Computed values

1. Ti4MoAl3 (P4/mmm), neutral Al-on-Mo antisite, 32-atom cell: r²SCAN D(E) averaged from about 0.4 eV below to about 0.4 eV above EF 0.786 states/eV per atom
2. Ni3Sn-type UPt3(10-10) slab, film 9.8 angstroms in thickness: r²SCAN (remark: doubtful: the cell isn't fully relaxed) work function 3.72 eV
3. Y3Pd2Cu (P-3m1, #164), Fe_Pd (site 3 of 3), 1-in-12 replacement: GGA-PBEsol energy of substitution 2.10 eV
4. chalcopyrite copper gallium telluride (I-42d, #122), Ge_Cu, 1-in-16 replacement: PET-OMat-S+D3(BJ) (machine-learned potential) energy of substitution 1.48 eV
5. MnAuAg (I4mm, #107): r²SCAN volume 16.7 Å³/atom
6. Ca2Pd6Si (R-3m, #166): HISS D(E) averaged from about 0.2 eV below to about 0.2 eV above EF 0.211 states/eV per atom
7. Pb2CdSe3 (P-3m1), (10-10) surface, 10.9 Å film: HSE06 average distance from each atom to its closest neighbor 2.805 Å, slab thickness between the outermost nuclei 9.613 Å, smallest interatomic separation 2.663 Å
8. Al2C(11-20) slab (P6_3/mmc, #194), film 9.3 angstroms in thickness: vdW-DF-C09 work function 4.12 eV